Computed values

r2SCAN meta-GGA run on monoclinic Mn2GeSi (No. 4) finished: shear modulus = 92 GPa, Young modulus = 227 GPa
r2SCAN meta-GGA run on trigonal Li2Ba3Zr(PO4)4 (No. 143) finished: shear modulus = 31 GPa, Young modulus = 78 GPa